Computed values

At the DD-RSH-CAM level, interstitial K in Ga3AlP4 (P-43m) (an ordered alloy) shows a nearest-neighbor K-Al distance (charge state +1) of 2.63 angstrom.